| Crystal | Symmetry | Theory | Largest lasting moment of a d shell in the paramagnet [μB] | Largest instantaneous moment of a d shell [μB] | Mass enhancement of the quasiparticles |
|---|---|---|---|---|---|
| Hf2Co6B | Fm-3m | PBEsol+DMFT | 0.238 | 1.416 | 1.524 |